First-principles data

bare NiSi(010), in the setting Pnma, whose b is the shortest axis, surface Ni atom (bonded to 4 Si, and to Cl of the adsorbate; 0.2 Å above the adsorbate-free surface's top heavy atom) beside intact adsorbed TiCl4, coverage 0.89 per nm²
functional: r2SCAN+rVV10
remark: the thin slab distorts; the surface is metastable, as it has a lower form; may be in another magnetic state; at best metastable, as a reacted form is lower
shortest bond length Ni-Si: 2.25 Å
longest bond length Ni-Si: 2.38 Å
bond length Ni-Cl (to the adsorbate): 2.28 Å